Simulation summary

* trigonal Al4GeSiTe2 [P3m1]: HSE06 with independent particles, at long wavelengths HSE06 independent-particle birefringence in the long-wavelength limit 0.133, independent-particle refractive index n(λ → ∞) from the HSE06 band structure 3.09
* chalcopyrite-type silver iron disulfide: HSE06 with independent particles, at long wavelengths HSE06 independent-particle birefringence in the long-wavelength limit 0.013, independent-particle refractive index n(λ → ∞) from the HSE06 band structure 2.74